Simulation summary

HSE predicts that V_O near the a-Al2O3/a-SiO2 interface (2.1 Å into the a-Al2O3 from interface 1) (remark: one site in one model; a metastable level; an unsure charge correction; a lower structure may be missing; this method missed its lab check) has an ε(+2/+1) − E_VBM, a-Al2O3 of 4.38 eV.